crystal, case, method, remark, result
SiH3CH3 adsorbed on the mixed cobalt/silicon-terminated (100) face of CoSi already covered with 3.4 CH2CHCH2 species per square nanometer, 1.17 nm² cell, RPBE//rev-vdW-DF2, "the same calculation in rev-vdW-DF2 missed its lab check on clean surfaces; the layer rearranges into a higher form than its reference, and a lower one may exist", adsorption energy (negative if bound) 0.56 eV
MoOF4 on Al/Mo(110) at an Al precoverage of 14.3 atoms/nm², 1.12 nm² cell, r2SCAN+rVV10//rev-vdW-DF2, the same calculation in rev-vdW-DF2 missed its lab check on clean surfaces; an adsorbed state may be short-lived; it may split as it lands, adsorption energy (negative if bound) -4.27 eV; change in adsorption energy from the clean surface (positive if weaker) -0.08 eV
SiH3(NMe2) adsorbed on β-Si3N4(0001) with 6.0 Si-H and 6.0 NH per nm², "coverage 0.67 per nm², intact", rev-vdW-DF2//r2SCAN+rVV10, not checked against measurements, adsorption energy (negative if bound) -0.47 eV
c-C(CCH2)CHCHCHCH on CoSi2(110) with mixed Co/Si termination, -, r2SCAN+rVV10//rev-vdW-DF2, the same calculation in rev-vdW-DF2 missed its lab check, adsorption energy (negative if bound) -3.40 eV; formation energy (against CH4(g) and H2(g)) 8.01 eV
"H2/Al3Ti(110) (Al termination, CH3 precoverage 8.6 nm⁻²)", 1.4 nm² cell, optB88-vdW//rev-vdW-DF2, the same calculation in rev-vdW-DF2 missed its lab check on clean surfaces; the layer has a lower arrangement that the search missed; the layer is metastable, adsorption energy (negative if bound) -0.08 eV; change in adsorption energy from the clean surface (positive if weaker) -0.02 eV
"aniline adsorbed on Ge(111), with one H on each top Ge atom", "coverage 0.80 per nm², intact", HSE06-D3//r2SCAN+rVV10, not checked against measurements, adsorption energy (negative if bound) -0.53 eV
CH3CH(CH3)OH on C2H5/Ru(0001) at a precoverage of 4.9 C2H5/nm², 1.02 nm² cell, r2SCAN+rVV10//rev-vdW-DF2, the same calculation in rev-vdW-DF2 missed its lab check on clean surfaces; the layer has a lower arrangement that the search missed; the search may have missed a lower arrangement of the layer, adsorption energy (negative if bound) -0.79 eV; change in adsorption energy from the clean surface (positive if weaker) 0.32 eV
"N2H4 adsorbed on GaN(0001), with NH2 on three in four of the top Ga atoms and NH3 on the rest", "coverage 0.95 per nm², intact", r2SCAN+rVV10, not checked against measurements; the slab has an unscreened polarization field, adsorption energy (negative if bound) -0.42 eV